First-principles data

Task: estimate the DFT (r2SCAN) result for Ga$_{2}$AlAsSb$_{2}$ (space group I$\bar{4}$m2) (-1% uniaxial strain along [110]).
Answer: D(E) averaged from about 0.2 eV below to about 0.2 eV above E$_{F}$ 0.354 states/eV per atom

Task: estimate the DFT-LDA result for Ti$_{2}$TaN$_{3}$ (space group I4/mmm).
Answer: volume 9.5 Å^3/atom

Q: What does hybrid DFT (HSE06) give for YPd$_{2}$Al (space group R$\bar{3}$m) (remark: doubtful: it includes the strain energy of another functional's geometry)?
A: The ΔH$_{f}$ is -1.07 eV atom⁻¹.

Q: What does DFT (PBEsol) give for CaMn$_{2}$As$_{2}$ (space group P2$_{1}$/m) (remark: doubtful; without LO-TO splitting)?
A: The highest optical phonon frequency at Γ is 304 cm-1.

Task: estimate the DFT (PBEsol) result for Rb$_{2}$SeCl$_{6}$ (space group Fm$\bar{3}$m) (remark: without LO-TO splitting).
Answer: highest optical phonon frequency at Γ 284 cm-1

Q: What does DFT (PBEsol) give for RbHS (space group P21/m) (+1.5% biaxial strain in the (010) plane)?
A: The theoretical energy band gap is 3.00 eV.

Q: What does DFT (PBEsol) give for YPdP (space group P6$_{3}$/mmc) (remark: doubtful)?
A: The D(E) averaged from about 0.2 eV below to about 0.2 eV above E$_{F}$ is 0.374 states/eV per atom.

Task: estimate the SevenNet-l3i5 (machine-learned potential) result for Ba$_{2}$HfS$_{2}$Te$_{2}$ (space group I4/mmm).
Answer: volume 31.5 Å^3/atom

Task: estimate the LDA (VWN) result for TiNb5 (space group C2/m).
Answer: D(E) averaged from about 0.2 eV below to about 0.2 eV above E$_{F}$ 1.582 states/eV per atom

Task: estimate the PBEsol+U result for CuNb2O6 (space group P-1) (remark: not the ground state).
Answer: theoretical energy band gap 2.17 eV
In the lab, CuNb2O6 (phase not stated) shows a band gap of 1.9 eV (powder, p-type, solution combustion synthesis, calcined at 600 C).

Q: What does TASK give for TaNb$_{2}$Se$_{6}$H$_{3}$ (space group Cm)?
A: The hole eff. mass (directional harmonic avg.) is 0.878 m₀.

Task: estimate the DFT (PBEsol) result for Cd$_{2}$Zn$_{2}$S$_{3}$Te (space group P3m1).
Answer: Hill shear modulus 19.70 GPa, Hill-averaged Young's modulus 53.10 GPa, C$_{11}$ 81.37 GPa, C$_{12}$ 45.02 GPa, C$_{13}$ 40.13 GPa and C$_{33}$ 114.8 GPa

Q: What does DFT (r2SCAN) give for NaYSeTe (space group I2$_{1}$2$_{1}$2$_{1}$) (+1.6% biaxial strain in the (001) plane)?
A: The theoretical minimum vertical band gap is 2.627 eV.

Task: estimate the PET-OMat-S (machine-learned potential) result for VTiSiC$_{3}$ (space group P3m1) (at 6 GPa).
Answer: lowest optical phonon frequency at Γ (imaginary shown as negative) 93.56 cm-1

Q: What does DFT (PBEsol) give for Y2MoAl3 (space group R-3m)?
A: The ρ$_{0λ}$ within the basal plane is 17.87 10⁻¹⁶ Ω m², the ρλ along the c-axis is 16.30 10⁻¹⁶ Ω m², the Poisson's ratio (Voigt–Reuss–Hill average) is 0.247, the longitudinal sound velocity v$_{l}$ (polycrystalline) is 5.991 km s⁻¹, the transverse sound velocity v$_{t}$ of the polycrystalline aggregate is 3.473 km s⁻¹ and the Debye characteristic temperature from elastic data is 425.5 K.

Q: What does r2SCAN+SOC give for PtTe$_{5}$ (space group P2/m)?
A: The D(E) averaged from about 0.2 eV below to about 0.2 eV above E$_{F}$ is 0.231 states/eV per atom.